DFT results

[MS1] Au₂Cu₂SnBi (space group I4mm): V/N = 19 Å^3/atom
[DFT-PBEsol] Ga3AlAs2Sb2 (space group Pmm2), +1.6% biaxial strain in the (100) plane: strain energy = 4.291 meV per atom, mean in-plane stress σ∥ (positive = tensile) = 1.605 GPa
[DFT-HSE06] CsLuInF7 (space group Amm2): calculated VBM–CBM gap = 7.0 eV
[DFT-r2SCAN] BaMgAgGe2 (space group I-4m2): length of lattice vector a = 4.585 Å, c-axis length = 11.24 Å, calculated density = 5.829 g/cm3, ⟨dNN⟩ = 2.822 Å
[r2SCAN+D3(BJ)] orthorhombic Sb₂Se₃, -1% (010) biaxial strain (remark: doubtful): strain energy = 0.788 meV per atom
[TM] SrCa₂In₂As₄ (space group C2/m) (remark: doubtful: it includes the strain energy of another functional's geometry): enthalpy of formation = -0.8 eV/atom
[DFT-r2SCAN] InAl2NAs2 (space group Imm2), -0.75% biaxial strain in the (100) plane (remark: without LO-TO splitting): highest phonon wavenumber at q = 0 (without LO–TO splitting) = 734 cm-1
[PBEsol+DMFT] Fe2In3 (space group P-3m1): largest long-lived d-shell local moment in the paramagnetic state = 1.938 Bohr magnetons, highest instantaneous on-site magnetic moment of the d electrons = 2.367 Bohr magnetons, quasiparticle mass enhancement = 5.316
[DFT-r2SCAN] Cu₂MnZrS₄ (space group Fmm2): V/N = 20 Å^3/atom
[DFT (LDA)] AuGa (space group P6̄m2): electronic DOS in a window of about ±0.2 eV centered on the Fermi energy = 0.278 states/eV per atom, ⟨vF⟩ = 11.64 10⁵ m/s
[r2SCAN+D3(BJ)-ATM] BeMg₃S₄ (space group Cm) (remark: doubtful): effective mass of electrons = 0.48 mₑ
[HISS+SOC] AlIn2GaPSb3 (space group Pm): E_mix (ref. In₃GaPSb₃ and Al₃GaPSb₃, both Amm2) = 16.80 meV per atom
[DFT-PBEsol] SrPtH₄ (space group Immm): lowest q = 0 optical phonon frequency ν_opt (minus sign if imaginary) = 96.56 cm-1
[DFT-HSE06] CuY₃N (space group Pm3̄m): V/N = 21 Å^3/atom
[SevenNet-l3i5 (machine-learned potential)] Cs₂SnTeO₆ (space group R3): shear modulus (VRH average) = 21.29 GPa, Hill-averaged Young's modulus = 53.40 GPa, elastic tensor component C11 = 120.5 GPa, elastic tensor component C12 = 55.73 GPa, elastic tensor component C13 = 18.08 GPa, elastic tensor component C33 = 22.96 GPa
[SevenNet-l3i5 (machine-learned potential)] SiSn (space group Fmmm), -0.8% biaxial strain in the (010) plane: V/N = 29 Å^3/atom
[BEEF-vdW] ScPtCuIn (space group F4̄3m), lattice parameters set to ScPtPdIn values: electronic DOS in a window of about ±0.2 eV centered on the Fermi energy = 0.573 states/eV per atom, ⟨vF⟩ = 5.388 10⁵ m/s
[DFT-HSE06] Ti₃V₂CrN₆ (space group C2/m): enthalpy of formation = -1.5 eV/atom
[DFT-PBEsol] AgCu₂PSe₄ (space group I4̄2m): V/N = 21 Å^3/atom
[DFT-HSE06] CdGaAlSSe₃ (space group P1), -1% (001) biaxial strain: V/N = 25 Å^3/atom
[DFT-PBEsol] BaSr2In4O9 (space group R32): B0 = 122 GPa
[DFT-r2SCAN] Tl₂HSCl (space group P4mm): effective mass of electrons = 0.29 mₑ
[vdW-DF2] Zr₂O (space group P3̄m1): electronic DOS in a window of about ±0.2 eV centered on the Fermi energy = 0.305 states/eV per atom, ⟨vF⟩ = 5.331 10⁵ m/s
[PET-MAD-S 1.6 (machine-learned potential)] Nb₂W₅ (space group R3̄m), -0.5% (0001) biaxial strain (remark: without LO-TO splitting): highest phonon wavenumber at q = 0 (without LO–TO splitting) = 207 cm-1